CH3OH* → CH3* + OH* on the Ru(10-15) surface with 1.8 (EtCp) nm⁻² preadsorbed, surface cell area 1.69 nm²; harmonic transition-state theory on r2SCAN+rVV10//rev-vdW-DF2 (remark: the same calculation in rev-vdW-DF2 missed its lab check on clean surfaces' barriers; any barrier to entering the layer is left out; only an estimate, as no saddle converged); log10 of the reaction probability per collision from the gas (300 °C, if the layer doesn't block it): -0.3
Mo(C6H6)2* → Mo(C6H6)* + C6H6* on Mo(321) precovered with 10.8 H atoms/nm², surface cell area 1.67 nm²; harmonic transition-state theory on rev-vdW-DF2 (remark: this method missed its lab check on clean surfaces' barriers; no saddle, and the path may rise further; may be too fast, as any rise to the separated fragments isn't counted); log10 of the reaction probability per collision from the gas (300 °C, if the layer doesn't block it): 0.0